[DD-PBE0] Ca2MnS3 (P-3m1), on the lattice of Ca2MgS3: largest spin moment on one atom = 4.472 μB